compound; symmetry; case; theory; surface energy γ [J/m^2]
monoclinic SrSn5Te6; C2/m; (010) face, film thickness 6.7 Å; r²SCAN; 0.49
tetragonal TaIr2; I41/amd; (101) face, film thickness 7.7 Å; r²SCAN; 3.36